First-principles data

Task: estimate the DFT-LDA result for Se at the S position in Sc$_2$BiS (R-3m) (substituted fraction x = 1/7) (remark: doubtful: it includes the strain energy of another functional's geometry).
Answer: substitution energy 0.75 eV

Q: What does MACE-MPA-0 (machine-learned potential) give for the (100) surface of Ca2CdAsBi (Cmc21) (8.9 Å film)?
A: The surface energy is 0.65 J/m^2.

Q: What does r2SCAN+rVV10 give for a 2D slab of PdSeICl (P-1) (1L)?
A: The average nearest-neighbor distance ⟨d$_{NN}$⟩ is 2.446 Å, the z$_{max}$ − z$_{min}$ of the atomic positions is 6.959 Å, the a-axis lattice constant is 4.114 Å and the length of lattice vector b is 6.412 Å.

Q: What does WC give for the Rh$_2$Pt(100) surface (I4/mmm) (film 5.4 angstroms in thickness) (remark: doubtful)?
A: The density of states N(E) averaged over approximately E$_F$ ± 0.2 eV is 2.142 states/eV per atom.